## orthorhombic NbW<sub>2</sub>Mo<sub>3</sub> (Imma, No. 74)
DFT (r2SCAN) results
ΔE<sub>f</sub>: -0.1 eV per atom

## orthorhombic Ag<sub>2</sub>SnTe<sub>3</sub> (Cmc2<sub>1</sub>, No. 36)
r²SCAN+rVV10 results
compression modulus: 43 GPa

## rhombohedral Ba<sub>2</sub>NiIrGa<sub>6</sub> (R-3m, No. 166)
DFT (r2SCAN) results
mean atomic volume: 22 Å³/atom

## YSiTe3 (P-31m)
r²SCAN+rVV10 results
electron effective mass m<sub>n</sub>* (density of states): 0.97 m_e
electron effective density of states (Nc) at 300 K: 2.4e+19 cm^-3
ΔE to next CB: 0.89 eV
hole effective mass m<sub>p</sub>*: 0.78 m_e
hole density-of-states effective mass: 2.7 m_e
N<sub>v</sub> at 300 K: 1.1e+20 cm^-3